{"formula": "CoNi₃", "sg": "Cmmm", "case": "+1% biaxial strain in the (001) plane", "xc": "MEAM (force field)", "energy relative to the unstrained cell [meV/atom]": 2.529, "mean in-plane stress, positive in tension [GPa]": 3.644}
{"formula": "InGa₄AlN₆", "sg": "P3m1", "case": "-3% uniaxial strain along [0001]", "xc": "GFN1-xTB (tight binding)", "energy relative to the unstrained cell [meV/atom]": 6.378, "uniaxial stress, positive in tension [GPa]": -5.032}
{"formula": "SnPbSi₂Ge₄", "sg": "I-4", "case": "+2% biaxial strain in the (001) plane, other dimensions held", "xc": "DFT-PBE", "energy relative to the unstrained cell [meV/atom]": 7.645, "mean in-plane stress, positive in tension [GPa]": 2.323}
{"formula": "Sc2TaNbO8", "sg": "P2", "case": "+2.25% shear strain between [010] and [100]", "xc": "DFT-r2SCAN", "energy relative to the unstrained cell [meV/atom]": 1.355, "shear stress [GPa]": 1.645}
{"formula": "TiMo₃S₄Se₄", "sg": "Pmm2", "case": "+3% biaxial strain in the (010) plane", "xc": "r²SCAN+rVV10", "energy relative to the unstrained cell [meV/atom]": 23.59, "mean in-plane stress, positive in tension [GPa]": 6.336}
{"formula": "ordered InP₀.₈Sb₀.₂", "sg": "R3m", "case": "-3% biaxial strain in the (0001) plane", "xc": "DFT-PBEsol", "energy relative to the unstrained cell [meV/atom]": 19.57, "mean in-plane stress, positive in tension [GPa]": -3.853}
{"formula": "w-boron nitride", "sg": "P6₃mc", "case": "+1.5% uniaxial strain along [11-20]", "xc": "DFT-PBEsol", "energy relative to the unstrained cell [meV/atom]": 3.700, "uniaxial stress, positive in tension [GPa]": 13.26}
{"formula": "ordered InOCl₀.₅Br₀.₅", "sg": "Pmm2", "case": "+2.25% shear strain between [100] and [001]", "xc": "PBE+D3(BJ)", "energy relative to the unstrained cell [meV/atom]": 0.400, "shear stress [GPa]": 0.279}
{"formula": "ordered Cd₀.₂₅Hg₀.₅Zn₀.₂₅S", "sg": "Amm2", "case": "+4.5% biaxial strain in the (100) plane, other dimensions held", "xc": "DFT-PBEsol", "energy relative to the unstrained cell [meV/atom]": 38.51, "mean in-plane stress, positive in tension [GPa]": 5.396}
{"formula": "Na₃ClI₂", "sg": "P-3m1", "case": "+3% biaxial strain in the (0001) plane", "xc": "SevenNet-0 (machine-learned potential)", "energy relative to the unstrained cell [meV/atom]": 4.502, "mean in-plane stress, positive in tension [GPa]": 0.728}
{"formula": "PtNi5", "sg": "Pmmm", "case": "-3% uniaxial strain along [001], other dimensions held", "xc": "MEAM (force field)", "energy relative to the unstrained cell [meV/atom]": 11.77, "uniaxial stress, positive in tension [GPa]": -11.40}
{"formula": "Ba₂TiSnO₆", "sg": "P4/mmm", "case": "-1% uniaxial strain along [001]", "xc": "DFT-PBEsol", "energy relative to the unstrained cell [meV/atom]": 1.130, "uniaxial stress, positive in tension [GPa]": -2.554}
{"formula": "Sb₂Pb₂O₇", "sg": "Fd-3m", "case": "-1% uniaxial strain along [110]", "xc": "PET-OMAD-S (machine-learned potential)", "energy relative to the unstrained cell [meV/atom]": 0.764, "uniaxial stress, positive in tension [GPa]": -1.755}
{"formula": "Nb₄VN₅", "sg": "I4/mmm", "case": "+1% biaxial strain in the (100) plane", "xc": "MACE-MPA-0 (machine-learned potential)", "energy relative to the unstrained cell [meV/atom]": 2.033, "mean in-plane stress, positive in tension [GPa]": 3.070}
{"formula": "ordered In₀.₅Al₀.₅ScO₃", "sg": "R3", "case": "+1.5% biaxial strain in the (0001) plane", "xc": "PET-OMAD-S (machine-learned potential)", "energy relative to the unstrained cell [meV/atom]": 5.622, "mean in-plane stress, positive in tension [GPa]": 5.385}
{"formula": "ordered MgGe₀.₅Si₀.₅N₂", "sg": "Pc", "case": "-1.5% uniaxial strain along [001]", "xc": "DFT-PBE", "energy relative to the unstrained cell [meV/atom]": 1.818, "uniaxial stress, positive in tension [GPa]": -3.273}